Computed values

| Crystal | Space group | Case | Functional | Remark | Result |
|---|---|---|---|---|---|
| RbH2PO3 | P21/c, #14 | H_i center | HSE06 | - | transition level (−/+) above Ev 4.16 eV; transition level (−/+) below Ec 3.94 eV |
| chalcopyrite CuBSe2 | - | B_Se center | HSE06 | further charges may be stable | acceptor level (−/0) above Ev 0.45 eV; acceptor level (−/0) below Ec 1.95 eV; transition level (3−/−) above Ev 1.70 eV; transition level (3−/−) below Ec 0.70 eV |
| yavapaiite-type BaHf(PO4)2 | - | V_O center, crystallographic site 4i, (x, y, z) = (0.31, 0, 0.9) | DD-RSH-CAM | further charges may be stable | transition level (0/2+) above Ev 4.84 eV; transition level (0/2+) below Ec 4.50 eV |
| NaAlSiO4 | Pca21, #29 | vanadium substituting for Al, site 4a: 0.22 0.55 -0.0 | r2SCAN with HSE06 band edges | - | double donor level (+/2+) above Ev 1.74 eV; double donor level (+/2+) below Ec 4.78 eV; donor level (0/+) above Ev 3.31 eV; donor level (0/+) below Ec 3.21 eV; acceptor level (−/0) above Ev 6.23 eV; acceptor level (−/0) below Ec 0.29 eV |
| Y2ScN3 | Immm | N vacancy, site 4j at 0.5 0 0.16 | DD-RSH-CAM | By its imaginary polar vibration the perfect crystal would distort at 0 K, and these numbers are for the undistorted form | triple donor level (2+/3+) above Ev 0.22 eV; triple donor level (2+/3+) below Ec 0.81 eV |
| Si5O(PO4)6 | R-3, #148 | Si_i center | r2SCAN with HSE06 band edges | - | transition level (2+/4+) above Ev 0.56 eV |
| AgAlGe2O6 | C2/c, #15 | Mn_Al center | r2SCAN with HSE06 band edges | further charges may be stable | donor level (0/+) above Ev 0.74 eV; donor level (0/+) below Ec 2.50 eV |
| AlN glass | - | Ru_Al center, averaged over sites | HSE06 | this method failed its lab check in oxides; a learned potential made the glass | triple donor level (2+/3+) above Ev 0.15 eV; triple donor level (2+/3+) below Ec 3.37 eV; transition level (+/3+) above Ev 0.25 eV; transition level (+/3+) below Ec 3.26 eV |
| BaHf2O5 | C2/m | Nb on Hf's site, site 4i at 0.46 0 0.29 | r2SCAN with HSE06 band edges | - | donor level (0/+) above Ev 3.94 eV; donor level (0/+) below Ec 1.17 eV; acceptor level (−/0) above Ev 4.48 eV; acceptor level (−/0) below Ec 0.63 eV |
| Si2N2O glass | - | Ag_Si center, averaged over sites | r2SCAN | the same calculation in HSE06 failed its lab check in oxides; a learned potential made the glass | double acceptor level (2−/−) above Ev 1.97 eV |
| rhombohedral LaAlO3 | - | V_Al-V_O pair | PBE0 | the host may rearrange around v_Al–v_O(+2); the host may rearrange around v_Al–v_O(+1); a level of v_Al–v_O may be missing | double donor level (+/2+) above Ev 1.33 eV |
| TbPtSb | F-43m, #216 | H_i center | DD-RSH-CAM | 4f levels left out | transition level (−/+) above Ev 0.12 eV; transition level (−/+) below Ec 0.57 eV |
| ZrSnF6 | P2/c, #13 | Nb_Zr center | r2SCAN+rVV10 with HSE06 band edges | - | donor level (0/+) above Ev 2.74 eV; donor level (0/+) below Ec 2.29 eV; acceptor level (−/0) below Ec 1.04 eV |
| Rb4ThMo4O16 | C2/c, #15 | Nb_Th center | r2SCAN with HSE06 band edges | further charges may be stable | donor level (0/+) above Ev 3.68 eV; donor level (0/+) below Ec 1.46 eV; acceptor level (−/0) above Ev 4.38 eV; acceptor level (−/0) below Ec 0.77 eV; double acceptor level (2−/−) above Ev 5.10 eV; double acceptor level (2−/−) below Ec 0.04 eV |
| (H3O)LiSO4 | Pna21, #33 | O_i center | r2SCAN with HSE06 band edges | - | double acceptor level (2−/−) above Ev 4.48 eV |
| ZnZrNb2O8 | P2, #3 | V_Zr center | HSE06 | - | transition level (0/2+) above Ev 0.78 eV; transition level (0/2+) below Ec 4.08 eV |